Simulation summary

With TASK, we obtain for GeO₆Ti₂ (001) in #136 (film 4.4 angstroms in thickness) an electron affinity of 3.02 eV.

Calculations on an Ir_Ge center in argutite (GeO₂) (site fraction 1/8) with LDA yield a calculated gap between filled and empty levels of 0.000 eV.

With PBEsol, we obtain for a neutral V_Ru center in a sheet of silver ruthenium bromide Ag₂RuBr₆ (36-site supercell, all Δμ = 0 relative to the elemental phases) (remark: doubtful) a formation energy of 1.94 eV.

Calculations on the (110) surface of rubidium antimonide RbSb₂ in #12 (film 8.0 angstroms in thickness) with HISS yield a calculated smallest direct gap of 1.151 eV.

Calculations on a neutral V_N center (site 6 of 8) in titanium molybdenum ruthenium nitride Ti₃Mo₄RuN₈ in #8 (32-site supercell, all Δμ = 0 relative to the elemental phases) with HSE06 (remark: doubtful: it includes the strain energy of another functional's geometry) yield a formation energy of 0.82 eV.

With HSE06, we obtain for the (112̄0) surface of cesium indium vanadium chloride CsInVCl₆ in #149 (film 9.8 angstroms in thickness) (remark: not the ground state; doubtful: the result may owe much to the strain of another method's geometry) a magnetic moment of 0.26 μB per atom.

With PBEsol, we obtain for the molybdenum vanadium oxide Mo₂VO₆ in #136 a magnetic moment of 0.11 μB per atom.

Calculations on MoWP2O8F2 in P-1 with WC yield a density of states within about 0.4 eV of the Fermi level of 0.397 states/eV per atom, a spin polarisation near the Fermi level of 12.61 % and a largest spin moment on one atom of 2.011 μB.